Simulation summary

Task: estimate the r2SCAN+U result for manganese metagermanate (Pmma, no. 51).
Answer: electron density of states mass 0.34 m_e, effective density of conduction states at 300 K 5e+18 per cm³, distance to the next conduction band of its spin 1.90 eV, hole mass 5.5 m_e, hole density of states mass 7.8 m_e and effective density of valence states at 300 K 5.5e+20 per cm³